A surface Hf atom (bonded to 6 O, and to O of the adsorbate; 1.5 Å below the adsorbate-free surface's top heavy atom; one of 2 alike) beside intact adsorbed Ti(OiPr)4 on OH-terminated m-HfO2(-111) (terminal OH: 2.3 nm⁻², bridging OH: 2.3 nm⁻²) (at a coverage of 0.57/nm²) was studied in HSE06 ΔSCF on r²SCAN+rVV10 geometries (remark: its lab check passed, but had no case like this; its calibration, in a metal, may not carry over; less sure for a transition metal in a compound), where its Hf 4f7/2 core-level binding energy (CLBE, from the surface's pre-adsorption vacuum level, aligned to one measured peak) equals 21.30 eV.